Computed values

r2SCAN predicts that Fe$_2$Pd$_4$Ni$_5$ [C2/m] has a net magnetic moment μ of 1.02 μ_B/atom.
PBEsol gives the (100) facet of ZrMnPt$_2$ [I4/mmm] (10.0 Å thick film) a net magnetic moment μ of 0.86 μ_B/atom.
PBEsol gives the (10$\bar{1}$0) facet of Pt$_5$Ni [P$\bar{6}$2m] (4.1 Å thick film) a net magnetic moment μ of 0.50 μ_B/atom.
HSE06 predicts that a thin film exposing the (10$\bar{1}$0) face of Y$_6$MnSn$_2$ (~14 Å thick, indexed on the ordered crystal's axes) has a net magnetic moment μ of 0.00 μ_B/atom.
HSE03 predicts that the (110) facet of MnCo$_3$B$_2$ [Fmm2] (7.2 Å thick film) has a net magnetic moment μ of 1.33 μ_B/atom.
PBEsol gives a thin film exposing the (100) face of Cr$_5$Mn (thickness ≈ 13 Å, indexed as {100} in the underlying cubic cell) (remark: doubtful) a net magnetic moment μ of 0.45 μ_B/atom.
HSE06+D3(BJ) predicts that Cu2MoBr6 [R-3] has a net magnetic moment μ of 0.22 μ_B/atom.
PBEsol predicts that the (100) surface of Ni5Ge [Cmmm] (10.6 Å film) has a net magnetic moment μ of 0.16 μ_B/atom.
PBEsol predicts that the (10-10) surface of GdPdSb [P63mc] (11.8 Å film) has a net magnetic moment μ of 2.34 μ_B/atom.
r2SCAN gives Ni$_3$Cu [R$\bar{3}$m] a net magnetic moment μ of 0.49 μ_B/atom.
PBEsol predicts that the (010) facet of MnRh$_6$Al$_5$ [Cmmm] (18.9 Å thick film) has a net magnetic moment μ of 0.36 μ_B/atom.
r2SCAN gives the (110) surface of Sc5RhIn4 [P4/mmm] (8.9 Å film) (remark: doubtful) a net magnetic moment μ of 0.03 μ_B/atom.
HISS gives gadolinium pyrosilicate [P2$_1$/c] a net magnetic moment μ of 1.27 μ_B/atom.
r²SCAN+rVV10 predicts that Rb2VSe5 [C2] (remark: not the ground state) has a net magnetic moment μ of 0.12 μ_B/atom.
vdW-DF-cx+SOC gives the (11$\bar{2}$0) facet of CsCeS$_2$ [R$\bar{3}$m] (4.2 Å thick film) a net magnetic moment μ of 0.24 μ_B/atom.
PBEsol gives the (001) facet of rock-salt americium phosphide (16.8 Å thick film) a net magnetic moment μ of 3.00 μ_B/atom.
HSE06 gives CsVI$_3$ [P6$_3$/mmc] (remark: not the ground state) a net magnetic moment μ of 0.60 μ_B/atom.
LDA predicts that CsRbIrClBr$_5$ [Imm2] (remark: doubtful: the smearing may have much effect on the result) has a net magnetic moment μ of 0.00 μ_B/atom.
HSE06 predicts that NaPrO2 [I41/amd] has a net magnetic moment μ of 0.50 μ_B/atom.
TASK gives TiVCoAl [F-43m] (remark: doubtful) a net magnetic moment μ of 0.75 μ_B/atom.
WC gives MnAl$_4$ [I4/m] a net magnetic moment μ of 0.28 μ_B/atom.
HSE06 gives the (0001) surface of hcp Co [P63/mmc] (17.9 Å film) (remark: doubtful: the cells may be in different spin or electronic states, so their differences needn't come from the stated change) a net magnetic moment μ of 1.90 μ_B/atom.
r2SCAN predicts that D03 trimanganese silicide has a net magnetic moment μ of 0.75 μ_B/atom.
r2SCAN predicts that the (100) facet of V$_2$Pd [P4/nmm] (5.9 Å thick film) (remark: doubtful) has a net magnetic moment μ of 0.67 μ_B/atom.
r2SCAN predicts that the (10$\bar{1}$0) facet of β1-potassium hexafluorouranate(IV) (5.7 Å thick film) has a net magnetic moment μ of 0.22 μ_B/atom.
PBEsol gives the (100) facet of KFeAgF$_6$ [C2] (5.9 Å thick film) a net magnetic moment μ of 0.44 μ_B/atom.
PBEsol predicts that the (001) facet of Y$_2$FeC$_2$ [C2/m] (16.9 Å thick film) has a net magnetic moment μ of 0.20 μ_B/atom.
r2SCAN predicts that the (11$\bar{2}$0) facet of InCrO$_2$ [R$\bar{3}$m] (7.5 Å thick film) has a net magnetic moment μ of 0.75 μ_B/atom.
PBEsol predicts that Cr6Rh5Pt [Immm] (remark: doubtful: the cells may be in different spin or electronic states, so their differences needn't come from the stated change) has a net magnetic moment μ of 0.00 μ_B/atom.
HSE03 gives Cs$_2$RhF$_4$Cl$_2$ [I4/mmm] a net magnetic moment μ of 0.11 μ_B/atom.
r2SCAN gives the (11$\bar{2}$0) facet of diiron silicide [P$\bar{3}$m1] (7.8 Å thick film) a net magnetic moment μ of 1.33 μ_B/atom.
HSEsol predicts that tetragonal YMn2Ga4 (101) [#139] (film 4.0 angstroms in thickness) has a net magnetic moment μ of 1.21 μ_B/atom.